First-principles data

Task: estimate the GAM result for a sheet of Mg2Al2Se3Te2 in P-3m1 (2 layers).
Answer: conduction band minimum below the vacuum level 3.1 eV

Q: What does PBEsol give for the (10-11) facet of MnNaCl3 in R-3, No. 148 (16.2 Å thin film)?
A: The conduction band minimum below the vacuum level is 3.4 eV.

Q: What does LDA give for a sheet of InSbSe3 (remark: doubtful)?
A: The conduction band minimum below the vacuum level is 4.8 eV.

Task: estimate the r²SCAN result for the (100) facet of Cu2MgSiS4 in I-42m, No. 121 (8.1 Å thin film).
Answer: conduction band minimum below the vacuum level 4.6 eV

Q: What does optPBE-vdW give for a free-standing 2D crystal of ReMoS4 in Pm, No. 6 (2-layer slab)?
A: The conduction band minimum below the vacuum level is 4.6 eV.

Q: What does HSE06 give for the (10-10) surface of K2UF6 in P-62m (11.3 Å film)?
A: The conduction band minimum below the vacuum level is 1.6 eV.

Q: What does mBEEF give for the (11-20) facet of AgKF6 in R-3m, No. 166 (3.8 Å thin film)?
A: The conduction band minimum below the vacuum level is 7.9 eV.

Q: What does PBEsol give for the (001) facet of HgKS in C2/m, No. 12 (14.2 Å thin film)?
A: The conduction band minimum below the vacuum level is 2.0 eV.

Q: What does HSE06+D3 give for a free-standing 2D crystal of MoSSe in Pmmn, No. 59 (4-layer slab)?
A: The conduction band minimum below the vacuum level is 4.0 eV.

Task: estimate the r²SCAN result for the (10-10) facet of Zn2Cd3MgS6 in P31m, No. 157 (17.9 Å thin film).
Answer: conduction band minimum below the vacuum level 3.9 eV

Q: What does HSEsol give for the (001) facet of Tl2BeGeTe4 in I-42m, No. 121 (16.4 Å thin film)?
A: The conduction band minimum below the vacuum level is 4.4 eV.

Q: What does HSE06 give for the (010) facet of LaRb3Cl6 in C2/m, No. 12 (8.0 Å thin film)?
A: The conduction band minimum below the vacuum level is 1.6 eV.

Task: estimate the HISS result for the (100) surface of GaAlNAs in Pmn21 (3.5 Å film).
Answer: conduction band minimum below the vacuum level 3.2 eV

Task: estimate the WC result for a (010) surface slab of Ga2HgSe2 (~9 Å thick ({11-20} of the parent hexagonal lattice), outermost Se replaced by Te).
Answer: conduction band minimum below the vacuum level 4.2 eV

Task: estimate the r²SCAN result for a (001) surface slab of CaLiAs (roughly 8 Å in thickness, outermost Ca sites occupied by Sr).
Answer: conduction band minimum below the vacuum level 1.5 eV

Q: What does r2SCAN+D3(BJ) give for a neutral Sn vacancy in a sheet of Sn2HfF8 (33-atom cell)?
A: The conduction band minimum below the vacuum level is 2.9 eV.

Task: estimate the HSE06 result for the (100) facet of BaLi2GeO4 in I-42m, No. 121 (5.4 Å thin film).
Answer: conduction band minimum below the vacuum level 2.2 eV

Q: What does PBEsol give for the (100) facet of GaIn4AsSb4 in Imm2, No. 44 (9.0 Å thin film)?
A: The conduction band minimum below the vacuum level is 4.1 eV.

Q: What does LDA+U give for a free-standing 2D crystal of TiP2O6F2 in P-3, No. 147 (1L)?
A: The conduction band minimum below the vacuum level is 4.9 eV.

Q: What does TASK give for a free-standing 2D crystal of HfTe5 (remark: doubtful)?
A: The conduction band minimum below the vacuum level is 3.9 eV.

Q: What does HSE06 give for the (11-20) facet of SiSn in P63mc, No. 186 (film thickness: 4.2 Å, termination: H)?
A: The conduction band minimum below the vacuum level is 2.4 eV.

Task: estimate the HSE12 result for a free-standing 2D crystal of SnZrTe4 in Cmc21, No. 36 (1L).
Answer: conduction band minimum below the vacuum level 3.7 eV

Task: estimate the TASK result for a free-standing 2D crystal of SnGeBi4Te8.
Answer: conduction band minimum below the vacuum level 3.8 eV

Q: What does LDA give for the (0001) facet of Mo3RbSe3 in P63/m, No. 176 (4.5 Å thin film)?
A: The conduction band minimum below the vacuum level is 4.5 eV.